{"formula": "gaseous W(N2)", "case": "name: (dinitrogen)tungsten", "xc": "ωB97M-V//ωB97X-D3(BJ)", "remark": "not checked against measurements; a ground state's spin is unsure; spin-contaminated", "electron affinity (adiabatic) [eV]": 0.78, "E(neutral) − E(anion) at the anion's equilibrium geometry [eV]": 0.88}